Calculated properties

Ir(OH)2⁺ + OH + 2e⁻ channel in electron ionization of gas-phase Ir(OH)3 by CCSD(T)//ωB97X-D3(BJ) (remark: not checked against measurements; includes a large, rough spin-orbit shift) → thermochemical onset at 0 K 11.70 eV
the gas-phase dissociation GeF4(NMe3) → GeF4 + NMe3 by B2GP-PLYP-D3(BJ)//ωB97X-D3(BJ) (remark: not checked against measurements) → D_0 1.01 eV
gaseous Co(CO), name: carbonylcobalt by ωB97M-V//ωB97X-D3(BJ) (remark: spin-contaminated) → ionization energy without geometry relaxation 6.92 eV, adiabatic ionisation energy 6.61 eV
gas-phase reaction Sb(OEt)3 → Sb(OH)(OEt)2 + C2H4 by r2SCAN-D4//PBE0-D3(BJ) (remark: not checked against measurements) → enthalpy of activation at 298 K (one step) 232.0 kJ/mol
clean Cu2O(111), reaction Cu* + HCOOH(g) → Cu(HCOO)* + H* (on O) at a top Cu atom (originally bonded to 1 O), 1.24 nm² surface cell by rev-vdW-DF2//r2SCAN+rVV10 (remark: not checked against measurements) → ΔE_rxn for the ligand-uptake step -1.39 eV
1st TS for Sn-O cleavage with HF2⁻(aq) as the etching species and the Sn(OH)3-OSn(OH)3 cluster standing in for SnO2, no further explicit waters, etchant at 1 mol/L, a path on which the metal first binds the new group; at this point: Sn-F forms and H transfer by ωB97M-V/SMD//B3LYP-D4 → Wiberg index of the scissile Sn–O bond to the leaving group 0.67, intrinsic atomic orbital partial charge on the central tin atom 1.99 e, partial charge on the leaving oxygen from intrinsic atomic orbital analysis -1.03 e, Wiberg index for the partially formed Sn-F bond 0.05
clean TiN(100), reaction [C2H3O2]* + MoCp2H2 → H* + [C2H3O2]MoH(C5H5)2* (MoCp2H2 = bis(cyclopentadienyl)dihydridomolybdenum) at a full inhibitor layer of acetic acid (bound by AcOH → C2H3O2* + ½ H2; 5.6 per nm²), 1.78 nm² supercell by optB88-vdW//r2SCAN+rVV10 (remark: not checked against measurements; a higher saddle may lie on the way; an unconfirmed saddle) → ETS − E(separated reactants) 2.58 eV, activation barrier from the adsorbed state 3.23 eV
one Li atom on suspended single-layer 1H-WS2 with a vacancy cluster of one W plus three nearest-neighbour S atoms, cut from the top face by rev-vdW-DF2 on r2SCAN+rVV10 geometries (remark: the same calculation in r2SCAN+rVV10 missed its lab check) → −ΔE_ads at the most stable site, relative to the free atom 2.63 eV, relative energy of the permeation transition state (reference: isolated atom) -2.33 eV, energy relative to an adatom on the pristine sheet at its deepest site -1.34 eV, energy at the top of the pass-through path measured from the adatom state on the pristine monolayer -1.04 eV
IGZO (P2/m, No. 10), Ga vacancy defect, Ga and Zn ordered in rows, charge 0, spin 1/2, about C1 symmetry, nucleus: O with 1 Zn at 1.99 Å and 3 In at 2.15 to 2.18 Å, 2.8 Å from the atom with the most spin by r2SCAN on HSE06 geometries (remark: the state is in doubt; in a test radical the isotropic part was over 25% off the all-electron value) → isotropic ¹⁷O hyperfine constant A_iso 0.94 MHz, axial component of the ¹⁷O hyperfine tensor, (A∥ − A_iso)/2 -4.49 MHz
gaseous SiBr2I⁻, singlet, anion of: dibromoiodosilyl radical by ωB97X-D3(BJ) → ω_1 (harmonic, 6 modes in ascending order) 81 cm-1, ω_2 (harmonic, 6 modes in ascending order) 85 cm-1, ω_3 (harmonic, 6 modes in ascending order) 122 cm-1, ω_4 (harmonic, 6 modes in ascending order) 303 cm-1, ω_5 (harmonic, 6 modes in ascending order) 334 cm-1, ω_6 (harmonic, 6 modes in ascending order) 358 cm-1
isolated system of one neutral helium atom and one neutral zinc atom, lowest-energy electronic solution found, vs. two non-interacting atoms by scalar-relativistic MP2 (remark: not checked against measurements) → V(r = 1.2 Å) 5.829 eV, V(r = 1.3 Å) 4.207 eV, V(r = 1.4 Å) 3.130 eV, V(r = 1.5 Å) 2.382 eV, V(r = 1.6 Å) 1.839 eV, V(r = 1.8 Å) 1.115 eV
α-Al2O3 (R-3c), Zr on Al's site, charge -1, spin 1, about C3 symmetry, nucleus: Al with 6 O at 1.81 to 1.99 Å, 3.63 Å from the atom with the most spin, mean of 3 alike by HSE06 hybrid DFT (remark: the isotropic part lacks core polarization) → smallest-magnitude principal value of the ²⁷Al hyperfine tensor 10.7 MHz, aluminum-27 A-tensor principal value ranked second by magnitude 10.8 MHz, ²⁷Al principal hyperfine constant Aii (largest in magnitude) 12.5 MHz
Rh2Si (Pnma, No. 62), random vacancies on the Si sublattice, concentration 19% on the silicon sublattice, 6.2 per 100 sites overall, frozen ions, orientationally averaged by PBEsol + Kubo-Greenwood (remark: not checked against measurements; may be somewhat high, as the method gives the perfect crystal a resistivity too; the perfect host distorts too) → residual electrical resistivity 85.8 μΩ-cm, residual electrical resistivity normalized by defect concentration 14 μΩ cm per % of sites
MoO2Cl2 adsorbed on the hydrogen-terminated Si0.5Ge0.5(100) surface with a (2×1) dimer reconstruction and a single H on each dimer atom, coverage 0.82 per nm², reacted: split into MoOHCl2 (with H from the surface, on Ge) and O (on Si), 1 Mo-O bond opened by rev-vdW-DF2//r2SCAN+rVV10 (remark: not checked against measurements; one random arrangement of the alloy; other products may be lower) → adsorption energy with surface reaction, referenced to the gas-phase molecule (exothermic negative) -0.93 eV
amorphous multicomponent oxide with In, Ga and Zn cations in a mole ratio of 4:1:1, O atom (of a hydroxyl; neighbours In at 2.18 Å (which has 6 O), In at 2.18 Å (6 O), In at 2.27 Å (6 O); H at 0.980 Å; 0.98 Å from the defect) at interstitial H (charge -1; as a hydroxyl; nearest metals Zn at 2.3 Å, In at 2.5 Å, In at 2.6 Å, In at 2.6 Å and In at 2.8 Å) by HSE06 ΔSCF on r2SCAN geometries (remark: a learned potential made the glass; it may ionize in a larger cell; metals trap two of the electrons, and in HSE06 such forms are almost never as stable as charge +1; without the cell's charged background, about 0.2 eV higher per unit of positive charge) → O 1s XPS binding energy shift vs. the mean over O atoms in the defect-free film 1.49 eV
initially bare Pt(111), after adsorbing 7.5 I per nm², 0.80 nm² cell by r2SCAN+rVV10 (remark: a rebuilt layer, which a real surface needn't reach; r2SCAN+rVV10's magnetism here may be an artefact) → total number of ruptured back bonds in the cell 9
isolated system of one neutral technetium atom and one neutral cadmium atom, lowest-energy electronic solution found, head-on encounter, energy as ECM by scalar-relativistic r2SCAN (remark: not checked against measurements; r2SCAN's free Tc atom has a configuration that isn't the lowest in CCSD(T)) → r_min at 1 eV 2.197 Å, r_min at 3 eV 2.017 Å, r_min at 10 eV 1.756 Å, r_min at 30 eV 1.492 Å, r_min at 100 eV 1.185 Å
Mo-site-doped 2H-MoS2 (P63/mmc) with an atomic ratio Nb/(Mo + Nb) of 4.17% (7.7×10²⁰ cm⁻³), ordered uncharged dopants in a bulk layered crystal, r2SCAN+rVV10-optimized lattice of the undoped material, spin-orbit effects ignored by LAK on r2SCAN+rVV10 geometries (remark: not checked against measurements) → VBM position above EF in the charged, jellium-compensated undoped cell with the same hole count 0.385 eV
the aqueous cleavage of the Si-N bond of Si(NHSiH3)2(OH)-NHSiH3 (a cluster model of silicon nitride) by HF with H3PO4, 3 further explicit waters, etchant at 1 mol/L, its parts already together, associative path by ωB97M-V/SMD//B3LYP-D4 (remark: this method missed its lab check) → electronic energy of adduct INT3 minus the sum of the electronic energies of the isolated reactants -128.7 kJ/mol, electronic energy of INT4 (adduct) relative to the separated reactants -116.1 kJ/mol, electronic energy of the fourth transition structure (breaking of the Si–O bond) measured from the reactants at infinite separation -64.3 kJ/mol, electronic energy of the fifth intermediate (adduct) relative to the separated reactants -100.5 kJ/mol, electronic energy of the sixth intermediate relative to the separated reactants (adduct) -101.1 kJ/mol, relative electronic energy of the Si–N bond-breaking transition state TS5 (separated reactants as zero) -73.9 kJ/mol
gas-phase dissociation isoprene⁺ → CH2CHCCH2⁺ + CH3, parent molecule: 2-methyl-1,3-butadiene by ωB97M-V//ωB97X-D3(BJ) (remark: not checked against measurements) → E_diss at 0 K 2.68 eV
EtCp adlayer on Al/Co-terminated CoAl(110), surface cell area 0.91 nm² by r2SCAN+rVV10//rev-vdW-DF2 (remark: not checked against measurements; lies above a mixture of thinner and denser layers in rev-vdW-DF2; the slab's lower magnetic state isn't used) → average formation energy per adsorbate with respect to CH4 and H2 gases, 3.3 adsorbates/nm² 6.75 eV
amorphous multicomponent oxide with In, Ga and Zn cations in a mole ratio of 4:2:3, O atom (bonded to 1 In, 1 Ga and 1 Zn; to 1 In, 1 Ga and 2 Zn without the defect; 3.20 Å from the defect) at an O vacancy holding one H (charge -1; as H on metal; the missing O was bonded to 1 In, 1 Ga and 2 Zn; nearest metals Zn at 1.6 Å, In at 2.0 Å, In at 2.2 Å, Zn at 2.3 Å and Ga at 3.0 Å) by LAK on r2SCAN geometries (remark: such values missed their lab check; a learned potential made the glass; it may ionize in a larger cell; metals trap two of the electrons, and in HSE06 such forms are almost never as stable as charge +1) → electric quadrupole coupling constant C_Q of the O-17 nucleus 3.08 MHz
clean Mo(110) surface, reaction HfCl4 → HfCl3* + Cl* at a full inhibitor layer of butanethiol (bound by BuSH → C4H9S* + ½ H2; 5.9 per nm²), 1.54 nm² supercell by r2SCAN+rVV10 (remark: not checked against measurements; the inhibitors move aside, over an unknown barrier; the top may be a constrained point on the way into the layer) → ETS − E(separated reactants) 3.02 eV, increase in TS energy caused by the inhibitor, relative to the uninhibited surface, each at its best site 6.20 eV
I atom transfer from adsorbed SiH2I2 to the Si-terminated CoSi2(111) surface, leaving SiH2I* by harmonic transition-state theory on optB88-vdW//rev-vdW-DF2 (remark: the same calculation in rev-vdW-DF2 missed its lab check on barriers) → log10 k_fwd (s⁻¹) at 200 °C 7.8, log10 k_fwd (s⁻¹) at 300 °C 8.6, log10 k_fwd (s⁻¹) at 400 °C 9.2, common logarithm of the rate constant of the back reaction in s⁻¹ per site, at 300 °C and unit coverages -1.4, log₁₀ of the surface reaction probability per collision from the gas phase at 300 °C -3.1
free-standing brookite TiO2(100) slab with 6 cation layers, indexing cell: 9.2 × 5.4 × 5.1 Å, adsorbates: none by r2SCAN+rVV10 (remark: not checked against measurements) → bond length averaged over cation layer 1 as counted from each of the two surfaces 1.852 Å, bond length averaged over cation layer 2 as counted from each of the two surfaces 1.941 Å, bond length averaged over cation layer 3 as counted from each of the two surfaces 1.944 Å
Mo on the Al site at the Σ3 (112)[1-10] symmetric tilt grain boundary of CsCl-type NiAl, number of solute atoms per unit GB area = 1.24 nm⁻² by RPBE (remark: not checked against measurements) → minimum E_seg with respect to an equivalent bulk NiAl site (negative if bound) -0.22 eV
amorphous In-Ga-Zn oxide (In:Ga:Zn = 1:1:2), O atom (bonded to 1 In and 2 Ga; 2.95 Å from the defect) at interstitial H (charge +1; as a hydroxyl; nearest metals Zn at 2.6 Å, In at 2.6 Å, In at 2.8 Å, Zn at 2.8 Å and Ga at 3.0 Å) by r2SCAN meta-GGA (remark: such values missed their lab check; a learned potential made the glass) → electric quadrupole coupling constant C_Q of the O-17 nucleus 5.01 MHz, EFG asymmetry parameter η 0.38
wurtzite Al0.75Sc0.25N with Y on 16.7% of the cation sites, (0001) film at +1% biaxial strain, one quasi-random Al28Sc12Y8N48 cell by r2SCAN+rVV10 → effective coordination of N atoms 3.6, average bond length of N 1.980 Å
the second transition state in the aqueous cleavage of the Si-N bond of SiH2(NH2)-NHSiH3 (a cluster model of hydrogen-rich nitride or polysilazane) by H3PO4, 3 further explicit waters, etchant at 1 mol/L, associative path; at this point: 2 H transfers by B3LYP-D4/C-PCM → r(Si–N_leaving) 1.804 Å, imaginary frequency magnitude 881 cm-1
Pca2₁ ZrO2 with an uncompensated oxygen-vacancy concentration of 3.12% of the O sublattice, film orientation: (111), biaxial strain: +2%, cell: Zr32O62 by r2SCAN meta-GGA (remark: not checked against measurements) → ⟨ε^S⟩, static relative permittivity 28.5, κ along the surface normal of the film (static, fixed strain) 27.2, average high-frequency dielectric constant ε∞ 5.49, low-frequency dielectric constant along [100], the long axis, at constant strain 23.1, κ along b (static, fixed strain) 30.6, static dielectric constant along the polar c axis at fixed strain 31.8
gaseous AlCl3(C2H4)⁻, doublet, anion of: trichloro(ethylene)aluminium by ωB97X-D3(BJ) → charge on the Al atom from Hirshfeld population analysis (HPA) 0.36 e, Hirshfeld (stockholder) charge of each Cl atom -0.34 e, net Hirshfeld charge on the ethylene ligand -0.35 e, Hirshfeld Nα − Nβ for the Al atom 0.07, Hirshfeld spin density on each chlorine atom 0.01, Hirshfeld spin population on the ethylene ligand 0.91
gaseous Cu(vtms), name: (vinyltrimethylsilane)copper by r2SCAN-D4//ωB97X-D3(BJ) (remark: not checked against measurements) → ionization energy without geometry relaxation 6.26 eV, IP_ad (cation rearranges during geometry optimization) 5.51 eV, E(neutral) − E(anion) with both at the neutral equilibrium geometry 0.43 eV, EA (adiabatic, anion made up of loosely associated fragments) 0.83 eV, vertical detachment energy (VDE) of the anion as a loosely bound fragment complex 1.46 eV